{"compound": "BaRh2Si2", "space_group": "P21/c", "method": "r²SCAN", "electronic density of states at the Fermi level N(EF) [per eV per atom]": 0.32}
{"compound": "TbOsB4", "space_group": "Pbam", "method": "r²SCAN", "electronic density of states at the Fermi level N(EF) [per eV per atom]": 0.13}
{"compound": "PtAgAuZn", "space_group": "P4mm", "method": "r²SCAN", "electronic density of states at the Fermi level N(EF) [per eV per atom]": 0.25}
{"compound": "V3MoGa2C2", "space_group": "P3m1", "method": "r²SCAN", "electronic density of states at the Fermi level N(EF) [per eV per atom]": 0.52}